{"compound": "Hf3 N1 Si1", "space_group": "Cmcm", "method": "r2SCAN meta-GGA", "average volume per atom [Å^3/atom]": 15.8}
{"compound": "AuSe2", "space_group": "P21/c", "method": "HSE06 hybrid DFT", "calculated VBM–CBM gap [eV]": 0.46}
{"compound": "wolframite-type GaTaO₄", "space_group": "P2/c", "system": "temperature: 300", "method": "Boltzmann equation in r2SCAN", "average lattice thermal conductivity at 300 K from the Boltzmann transport equation with r2SCAN [W/m-K]": 9.57, "smallest eigenvalue of the κ_L tensor at 300 K (r2SCAN-BTE) [W/m-K]": 6.82, "ratio of maximum to minimum directional lattice thermal conductivity at 300 K from the Boltzmann transport equation with the r2SCAN functional": 1.74, "average frequency-normalised phonon broadening at 300 K at the r2SCAN level [%]": 1.8, "relative coherence contribution to the lattice thermal conductivity at 300 K (r2SCAN) [%]": 4.86}
{"compound": "Sc2 Si1 Te1", "space_group": "R3̄m", "method": "r2SCAN meta-GGA", "ρ_calc [g cm⁻³]": 4.40, "energy relative to the most stable decomposition products [meV atom⁻¹]": 45, "cohesive energy [eV/atom]": 4.82, "Fermi-level density of states [per eV per atom]": 0.15}
{"compound": "SrZnBi2", "space_group": "Cmcm", "system": "(021) surface", "method": "r2SCAN+rVV10", "work function φ [eV]": 4.01}
{"compound": "Ru2 Sm5", "space_group": "C2/c", "method": "r2SCAN meta-GGA", "average volume per atom [Å^3/atom]": 27.3}
{"compound": "KCOF3", "space_group": "P21/c", "method": "BSE on r2SCAN", "linear dichroism at the C 1s absorption edge [Mb]": 24.50, "Bethe-Salpeter exciton binding energy E_b of the first C 1s absorption peak [eV]": 4.9}
{"compound": "Ta3B2", "space_group": "P4/mbm", "method": "r2SCAN meta-GGA", "average volume per atom [Å^3/atom]": 12.6}